Compound, Symmetry, Case, Theory, Remark, Result
polar Pca2_1 Hf0.5Zr0.5O2(001) slab between the O faces of two RuO2(100) electrodes shorted together, -, "8 cation planes thick, ordered alloy, rutile RuO2 strained to fit the film, abrupt single-domain model, polarization counted from cubic fluorite, with 1/2 H added for each outermost cation at its top interface, polarized away from the top interface", r²SCAN+rVV10, not checked against measurements, zero-field OOP polarization of the mid-film geometry (ref. cubic fluorite) 42.0 μC cm⁻²; through-thickness strain in the middle of the film relative to bulk strained to the same in-plane lattice 0.3 %; mean bulk cation–anion polar displacement along the out-of-plane direction 0.29 Å
bare β-Si3N4(0001), -, "surface Si atom (bonded to 3 N, and to F of the adsorbate; 0.2 Å below the adsorbate-free surface's top heavy atom; one of 3 alike) beside reacted ClF3 (split into Cl (on N) and 3 × F (on Si)), coverage 0.67 per nm²", r²SCAN on r²SCAN+rVV10 geometries, "the surface is metastable, as it has a lower form; other products may be lower", "atoms-in-molecules (AIM) charge on Si in the ground state 3.12 e; net Bader charge of the core-ionized silicon atom, core-hole charge included 3.14 e; range (max − min) of Si 2p3/2 shifts over like atoms in the initial-state approximation 0.29 eV"
single-layer WSe2 with an amorphous HfO2 overlayer, -, O atom (bonded to 2 Hf at 1.96 to 2.00 Å with an angle of 107°; 3.9 Å from the defect's centre; 0.8 Å into the amorphous HfO2 from the interface) at a Se vacancy with added 2 H (charge 0; 2.0 Å into the monolayer WSe2 from the interface) in a stack, r²SCAN ΔSCF on HSE06+D3(BJ) geometries, atoms' shifts narrowly missed their lab check; one small model of the interface, O 1s BE shift vs. the same atom without the defect 0.13 eV
MoAl5, R-3c, interstitial O atom paired with the Mo vacancy, DFT (PBEsol), not checked against measurements, "ΔEf relative to the most stable O site (Al-rich limit set by E_f = 0 for a native defect) 0.23 eV; ΔEf relative to the most stable O site (Mo-rich limit set by E_f = 0 for a native defect) 2.80 eV; formation energy above that of the most favorable O site, for chemical potentials at the middle of their allowed range 1.51 eV"
wurtzite GaN, P63mc, "Ta on Ga's site, charge +1, spin 1/2, about Cs symmetry, nucleus: Ga with 4 N at 1.93 to 1.97 Å, 3.19 Å from the atom with the most spin", DD-PBE0 on HSE06 geometries, the isotropic part lacks core polarization, A_iso(⁶⁹Ga) 184 MHz; Ga-69 dipolar hyperfine constant A_dip (A∥ = A_iso + 2A_dip) 4.53 MHz
reaction CH4* → CH3* + H* on Si-terminated MnP-type RhSi(011) (axes b < a < c) precovered with 8.8 CH3 per nm², -, A = 1.58 nm², harmonic transition-state theory on rev-vdW-DF2, "this method missed its lab check on clean surfaces' barriers; the layer rearranges into a lower form than its reference; the layer has a lower arrangement that the search missed; the barrier may be too high, as the path starts above the reactants' lowest state; counts from the reactant's rearranged layer; the top may be too high, as its layer is in a higher form than the reactant's; the search may have missed a lower arrangement of the layer; the barrier may be too low, as DFT didn't follow the whole path", log10(kf/s⁻¹) at 200 °C -9.7; log10(kf/s⁻¹) at 300 °C -6.5; log10(kf/s⁻¹) at 400 °C -4.1
boron nitride, -, "B knock-on, hexagonal BN structure, bonded to 3 N, 192-atom cell at 0 K, at r2SCAN+rVV10's lattice, kicked about 3° off [0001], 88° from pointing at a bonded neighbour, on a line that passes 0.2 Å from the N atom 3.2 Å ahead, one trajectory after a recoil of 39.1 eV", PBEsol on r²SCAN geometries, not checked against measurements, stored defect energy after relaxation 8.77 eV
a single H adatom on Mg(0001), -, -, r²SCAN+rVV10, -, "distance to the closest Mg atom at the energetically most favorable site 1.99 Å; adsorption height at the most stable site, measured from the clean surface's topmost atom 0.72 Å; magnitude of the Hirshfeld atomic spin population N↑ − N↓ of the adatom at the minimum-energy site 0.00 Bohr magnetons; energy in the hcp hollow less that in the fcc hollow -0.019 eV"
grain-boundary diffusion of interstitial F along the Σ3 (111)[1-10] STGB of CsCl-type RuAl, -, -, RPBE, not checked against measurements, segregation energy referenced to the identical defect in bulk RuAl (negative values favor segregation) -2.42 eV
MoCl4* + SiH3* → MoCl3* + SiH3Cl* on Mo5Si3(110) (Si termination), -, -, RPBE//rev-vdW-DF2, "a bond is so stretched that an adsorbate may be little more than its pieces; the barrier may be far too high, as the path may not begin at the reactant's lowest pose; the path may not begin at the reactant's pose", "ETS − EIS, with the reactants adsorbed separately as the initial state 1.28 eV"
α-quartz silicon(IV) oxide, -, "Ge incorporated on the Si sublattice paired with an interstitial Cu atom, charge 0, spin 1/2, about C1 symmetry, nucleus: O with 1 Si at 1.61 Å, 1 Cu at 1.93 Å and 1 Ge at 2.09 Å, 1.93 Å from the atom with the most spin", HSE06 hybrid DFT, this charge is never the stable one, p-projected spin magnetization within the atom's PAW sphere 0.155 electrons
wurtzite aluminium nitride, -, "Sc incorporated on the Al sublattice paired with Ti incorporated on the Al sublattice, charge -1, spin 1, about Cs symmetry, nucleus: Sc with 4 N at 2.05 to 2.09 Å, part of the defect, 2.85 Å from the atom with the most spin", r²SCAN on HSE06 geometries, not checked against measurements, nuclear quadrupole coupling constant of ⁴⁵Sc 8.21 MHz
single Co adatom on the Ta(110) surface whose outermost layer is one-quarter Ru, -, -, transition-state theory on RPBE with r²SCAN+rVV10's prefactor, "not checked against measurements; may be too low, as the atom has already sunk at this saddle; the added element's arrangement is assumed; the prefactor is assumed, and may be tenfold off", "kex per path, adatom ↔ surface atom (T = 25 °C) 23 s⁻¹; kex per path, adatom ↔ surface atom (T = 100 °C) 4200 s⁻¹; kex per path, adatom ↔ surface atom (T = 250 °C) 1.5e+06 s⁻¹; kex per path, adatom ↔ surface atom (T = 400 °C) 4e+07 s⁻¹"
gaseous AuBr3, -, name: gold tribromide, G0W0@ωB97X-D3(BJ)//ωB97X-D3(BJ), not checked against measurements, "binding energy of occupied level 13, counted from the highest, with levels of like energy grouped 24.0 eV; binding energy of occupied level 14, counted from the highest, with levels of like energy grouped 25.0 eV"
MoN, Pnma, "Hf migration by the vacancy mechanism, on Mo's site, paired with a vacancy of Mo, axes b < c < a", PBEsol on r²SCAN geometries, "not checked against measurements; the perfect host can distort, which makes this less sure; a structure wasn't relaxed in its final electronic state; activation energies built on it missed their lab check", Em along [010] 3.26 eV; upper estimate of the hopping barrier for two-dimensional migration within the (100) plane 3.51 eV; upper bound on the migration barrier for three-dimensional diffusion 3.51 eV; energy of the highest solute–vacancy exchange transition state above the lowest-energy solute–vacancy pair 2.91 eV
abstraction reaction Al(CH3)2Cl + NH2 → Al(CH2)(CH3)Cl + NH3 in the gas phase, -, -, ωB97X-D3(BJ), -, C–H interatomic distance for the bond that reacts in the first reactant 1.10 Å; Mayer bond order of the first reactant's reacting carbon–hydrogen bond 0.93; Al Hirshfeld charge (first reactant) 0.58 e; net atomic charge on the first reactant's reaction-site C from Hirshfeld population analysis -0.31 e